{"formula": "dissociation of adsorbed HCHO to adsorbed HCO and H on Ru(0001) with 2.5 preadsorbed acetylacetonate ligands per nm²", "case": "1.59 nm² cell, acac: acetylacetonate", "xc": "r2SCAN+rVV10//rev-vdW-DF2", "remark": "the same calculation in rev-vdW-DF2 missed its lab check on clean surfaces' barriers; any barrier to entering the layer is left out", "saddle-point energy with respect to the gaseous reactant [eV]": -1.03}